PW91 run on magnesium germanium nitride (space group R3m) finished: lowest optical phonon frequency at Γ (imaginary shown as negative) = 144.8 cm⁻¹
r2SCAN run on Ni₂PdPt (space group P4mm) finished: density of states N(E) averaged over approximately E_F ± 0.2 eV = 0.934 states/eV per atom, average Fermi velocity = 3.571 10⁵ m/s, spin polarization ratio near the Fermi energy = -61.76 %, highest spin moment of any atom = 0.873 μ_B
PBE+D3(BJ) run on Sn₃MgO₄ (space group P4mm) finished: orientationally averaged effective hole mass (harmonic average) = 1.110 m0
PBEsol+U run on CoKO₂ (space group I4̄), biaxially strained by +1.5% in the (001) plane, cell otherwise fixed finished: total magnetic moment per atom = 0.00 μB per atom
LDA run on KMnP2S7 (space group C2) (remark: doubtful: the average over energy may be far from the value at the Fermi level itself, and can even change the other way) finished: spin polarization ratio near the Fermi energy = 89.19 %
PBEsol run on Zn₂MgO₃ (space group Imm2) finished: unit cell dimension a = 3.239 Å, b = 9.676 Å, c-axis lattice parameter = 4.536 Å, ρ = 4.745 g/cc, average nearest-neighbour interatomic distance = 1.969 Å
PBE run on Zr₂PbCaO₆ (space group Pmm2) finished: atomic volume = 14.8 Å^3/atom
PBE run on AgYOS (space group P3m1) (remark: doubtful: it includes the strain energy of another functional's geometry) finished: ΔE_f = -1.47 eV atom⁻¹
r2SCAN+D3(BJ) run on silicon(IV) sulfide (space group Pa3̄) finished: calculated band gap = 0.00 eV
SevenNet-l3i5+D3(BJ) (machine-learned potential) run on Cd2SSe (space group R3m), -2% biaxial strain in the (0001) plane finished: energy relative to the unstrained structure = 5.305 meV per atom, mean biaxial stress (tension positive) = -1.588 GPa
r2SCAN run on Tl₄Pt (space group Im3̄m), P = 4 GPa finished: atomic volume = 27.0 Å^3/atom
PBE run on RuCaO₂S (space group P4/mmm), in the unit cell of SrRuO₂S finished: density of states N(E) averaged over approximately E_F ± 0.2 eV = 0.663 states/eV per atom, spin polarization ratio near the Fermi energy = 19.05 %
revPBE run on D03 GaFe₃, spin-polarized, FM finished: total magnetic moment per atom = 1.67 μB per atom
PET-OMat-S (machine-learned potential) run on Zr2MoRu3Si3 (space group Amm2), +2% uniaxial strain along [100], other dimensions held finished: energy relative to the unstrained structure = 5.013 meV per atom, uniaxial normal stress (compression negative) = 5.107 GPa
PBE+D3(BJ) run on ZnNa₂SiSe₄ (space group P3̄m1) (remark: doubtful) finished: density of states N(E) averaged over approximately E_F ± 0.2 eV = 0.459 states/eV per atom
PBE run on Ti₅ZrN₆ (space group C2/m), +0.5% axial strain in the [100] direction finished: atomic volume = 10.1 Å^3/atom
PET-OMAD-S (machine-learned potential) run on Ge₃Si₃N₈ (space group P6̄) finished: atomic volume = 11.4 Å^3/atom
PBEsol run on Ga₂B₃N₄As (space group Imm2) finished: calculated direct band gap = 0.317 eV
GW (G0W0@PBE) run on Sc2InBN4 (space group P3m1) finished: calculated band gap = 1.67 eV
PBE run on KSbN₂O₈ (space group R3̄) finished: atomic volume = 12.4 Å^3/atom
r2SCAN run on InGa₃O₆ (space group R3) finished: bulk modulus K = 212 GPa
GW (G0W0@PBE) run on β-cristobalite silicon(IV) oxide (space group I4̄2d), +1% equibiaxial strain in (001) finished: calculated band gap = 8.80 eV; vs lab value: unstrained SiO2 (amorphous, fused silica): band gap 9.0 eV (298 K)
PBEsol run on AlBN₂ (space group Pmma) finished: calculated direct band gap = 2.583 eV
PBE run on Rb2Au2I3Cl3 (space group Fmm2), on the lattice of Cs2Au2I3Cl3 finished: average nearest-neighbour interatomic distance = 2.730 Å, mean distance between the rubidium site and the 12 closest atoms = 4.153 Å
PBEsol run on TaBiBa₂O₆ (space group P2₁/c) finished: atomic volume = 15.4 Å^3/atom
r2SCAN run on Sn₂CaBaO₆ (space group P4/mmm) finished: ΔE_f = -2.43 eV atom⁻¹
PBEsol run on Mn₂PI (space group R3̄m) (remark: not the ground state) finished: total magnetic moment per atom = 1.32 μB per atom
PBE run on GeSi₇C₈ (space group Pm) (remark: doubtful) finished: m_e* = 0.36 m0
PBEsol run on Mg6ZnO7 (space group R-3m), -1.5% biaxial strain in the (10-10) plane finished: calculated band gap = 3.60 eV
rev-vdW-DF2 run on GePbCSn (space group P3m1), P = 1 GPa finished: unit cell dimension a = 3.610 Å, c-axis lattice parameter = 16.05 Å, ρ = 7.527 g/cc, average nearest-neighbour interatomic distance = 2.448 Å, shortest C–neighbor distance in the first coordination shell = 2.148 Å, maximum first-shell C–neighbour separation r_max = 2.273 Å
PBEsol run on germanium(II) selenide, free-standing 2D crystal finished: lowest optical phonon frequency at Γ (imaginary shown as negative) = 70.47 cm⁻¹
MACE-MPA-0 (machine-learned potential) run on Co₄YSrC₄ (space group F222) finished: ΔE_f = -0.10 eV atom⁻¹